Computed values

HSE06 gives a vacancy on the silicon sublattice adjacent to a phosphorus-for-germanium substitution in zinc blende SiGe (an ordered alloy, charge 0, spin 1/2, about Cs symmetry, nucleus: Ge with 3 Si at 2.40 Å, with the most spin) (remark: the isotropic part lacks core polarization) an isotropic ⁷³Ge hyperfine coupling a of -171 MHz and an axial ⁷³Ge hyperfine coupling b (A∥ = a + 2b) of -21.1 MHz.